Calculated properties

Calculations on LiSrCeS3 (space group Pnma) with r²SCAN yield a volume per atom of 22.5 Å³/atom. With r2SCAN+rVV10, we obtain for Au(SeH)Se (space group C2/m) an ε″ (interband, 0.5 eV) of 0.34, an ε″ (interband, 0.75 eV) of 0.58, an ε″ (interband, 1 eV) of 0.91, an ε″ (interband, 1.25 eV) of 2.7, an ε″ (interband, 1.5 eV) of 10 and an ε″ (interband, 2 eV) of 22.